We ran r2SCAN on Ga1 Ge1 H1 Sr1 [P3m1] (evaluated at temperature T = 600 K) and found that its wavenumber below which vibrational modes carry 50% of the heat current is 73 cm⁻¹ and its wavenumber below which vibrational modes carry 90% of the heat current is 132 cm⁻¹. When Al1 Fe1 O5 Ti1 [Cmc2_1] (evaluated at temperature T = 600 K) is calculated with r2SCAN+U, the wavenumber below which vibrational modes carry 50% of the heat current is 75 cm⁻¹ and the wavenumber below which vibrational modes carry 90% of the heat current is 241 cm⁻¹.